Simulation summary

Sc2NiAl8 [P4/mmm, no. 123], point defect Zr_Sc, 1 in 8 by vdW-DF3-opt1 -> substitution energy E_sub -0.02 eV
(100) Ca2MgNi2 surface [Immm, no. 71], 10.3 Å film by r²SCAN -> average nearest-neighbor distance 2.606 Å, film thickness measured between the outermost atomic centers 8.459 Å, closest atom–atom distance 2.291 Å
magnesium orthosilicate (Mg2SiO4) [Fd-3m, no. 227], point defect As_Si, 1 in 8 by r²SCAN -> total spin moment per cell 1 μB, largest local magnetic moment (spin contribution) 0.177 μB
W2TiMoTe8 [Pmm2, no. 25], point defect Va_Te⁰ (next to 2 Mo and 1 W), 24-atom cell, from the pure elements by rVV10 -> ΔE_f 2.87 eV
Ag [Fm-3m], (311) surface, 9.8 Å film by r²SCAN -> density of states within about 0.2 eV of the Fermi energy 0.267 states/eV per atom
Ba2Ga3Sn [Pmm2], Sb substituting for Sn, 1 in 4 by r²SCAN -> substitution energy E_sub -0.37 eV
Hf2ZrS2Se4 [P-3m1], Nb substituting for Zr, 1 in 4 by r2SCAN+D3(BJ) (remark: doubtful) -> total spin moment per cell 1 μB, largest local magnetic moment (spin contribution) 0.583 μB
ScTiPt [P-62m, no. 189] by r2SCAN+D3(BJ) -> cell volume per atom 18.2 A^3/atom
SrPd2Bi [R-3m], P substituting for Bi, 1 in 8 by GGA-PBEsol (remark: doubtful) -> density of states within about 0.4 eV of the Fermi energy 0.464 states/eV per atom
(100) CeFe2P2 surface [I4/mmm, no. 139], 7.6 Å film by HSE06 -> electron work function 4.05 eV
(11-20) ordered AlP0.4Sb0.6 surface [R3m, no. 160], 6.2 Å film by LDA -> ionization energy 5.23 eV
HfZrSn [P4/nmm] by HSE06 -> theoretical VBM–CBM gap 0.00 eV